crystal  space group  theory  calculated band gap [eV]
BeSb₂  R-3m, no. 166  r2SCAN+rVV10  0.00
YMo₂N₅  C2, no. 5  DFT-r2SCAN  2.02
AlVO₄  I-4, no. 82  DFT-r2SCAN  3.82
NiInAlO₄  Imma, no. 74  r2SCAN+U  1.50
BeSeO₄  I-4, no. 82  DFT-HSE06  6.56
Zr₂WB₄N  R-3m, no. 166  DFT-r2SCAN  0.00
La₂Ge₂VN₅  Cmc2₁, no. 36  DFT-r2SCAN  0.00
LiSi₃BO₈  P1, no. 1  DFT-r2SCAN  6.57
Ti7Ru5Os4Sb4  R3m  DFT-r2SCAN  0.32
TeO  P2₁2₁2₁, no. 19  r2SCAN+rVV10  0.86
CuPdO₂  Fmmm, no. 69  r2SCAN+U  1.05
PdGeS3  C2/m  HSE06 with spin-orbit coupling  2.17
Be₄SnS₄  R-3m, no. 166  r2SCAN+rVV10  0.00
AgTaSb2S6  Cc  r2SCAN+rVV10  0.91
TiSbTe₄  P2/c, no. 13  r2SCAN+rVV10  0.00
La₂ZnZrO₆  P2₁/c, no. 14  r2SCAN+rVV10  2.90